First-principles data

CaLaAgFeO6 in Pc by r²SCAN+U -> volume 13 Å³/atom
Rb2GdYTe4 in P-3m1 by r²SCAN+rVV10 -> volume 37 Å³/atom